{"formula": "Ir(CH2CHCH2)* + O* → Ir* + CH2CH(CH2)O* on Ir(100)", "xc": "harmonic transition-state theory on r2SCAN+rVV10//rev-vdW-DF2", "remark": "the same calculation in rev-vdW-DF2 missed its lab check on barriers; the saddle is only one stage's, and another may be higher; DFT didn't follow the whole path; an earlier saddle may be higher", "log10 of the site-normalized forward rate constant in s⁻¹ at unit coverages, 200 °C": -1.2, "log10 of the site-normalized forward rate constant in s⁻¹ at unit coverages, 300 °C": 1.2, "log10 of the site-normalized forward rate constant in s⁻¹ at unit coverages, 400 °C": 2.9, "common logarithm of the rate constant of the back reaction in s⁻¹ per site, at 300 °C and unit coverages": 4.8}
{"formula": "step Rh(acac)(CO)2* → Rh(CO)2* + acac* on an Rh(111) slab carrying 7.6 preadsorbed CO per nm²", "case": "1.57 nm² cell, acac: acetylacetonate", "xc": "harmonic transition-state theory on rev-vdW-DF2", "remark": "this method missed its lab check on clean surfaces' barriers; the barrier may be far too high, as the path may not begin at the reactant's lowest pose; the barrier may be far too high, as the top wasn't joined to the reactant; no saddle, as the path falls straight to the products; may be too fast, as any rise to the separated fragments isn't counted", "log10 k_f(200 °C) in s⁻¹": -2.1, "log10 k_f(300 °C) in s⁻¹": 0.2, "log10 k_f(400 °C) in s⁻¹": 1.9, "log10(s_r) at 300 °C, with s_r the reactive sticking coefficient without blocking by the layer": 0.0}
{"formula": "(101)-oriented alpha-cristobalite SiO2 with 4.9 Q3 Si-OH surface sites per nm²", "case": "band of the C-H stretch of CH2 bonded to two C (the higher in wavenumber of 2 such; one mode per cell) at the reacting site after the step Ru(chd)(CO)3 → Ru(chd)(CO)2* + CO (chd = 1,3-cyclohexadiene), 1.6 nm² cell", "xc": "PBEsol", "remark": "such values missed their lab check in r2SCAN+rVV10; the product may have lower forms", "vibrational frequency in the harmonic approximation [cm-1]": 2983}
{"formula": "Al_2 cluster on the hydroxylated (-111) surface of monoclinic HfO2 with 2.3 nm⁻² terminal OH and 2.3 nm⁻² bridging OH", "case": "lowest form found, unreacted with the surface", "xc": "HSE06+D3(BJ)//r2SCAN+rVV10", "remark": "the same calculation in r2SCAN+rVV10 missed its lab check; rests on an intact structure that is metastable against reacting with the surface", "cluster binding energy per atom vs. separated adatoms on the surface (positive = bound) [eV]": -0.02, "E_detach (one atom to an isolated adatom) [eV]": -0.03, "E_b/n relative to isolated gas-phase atoms (positive = bound) [eV]": 2.37}